## N-doped tetragonal (P42/nmc) Hf₀.₅Zr₀.₅O₂ with N on 3.12% of anion sites and charge-compensating O vacancies on 1.56% of O sites, clamped to the polar phase's (111) plane at -2% biaxial strain, in its own lowest orientation, one quasi-random Hf16Zr16O61N2 cell
r²SCAN+rVV10 results
remark: the tetragonal cell is distorted, and is tetragonal only on average
mean Born effective charge on Hf atoms: 5.26 e
mean Born effective charge on Zr atoms: 5.34 e
mean Born effective charge on O atoms: -2.67 e
mean Born effective charge on N atoms: -3.28 e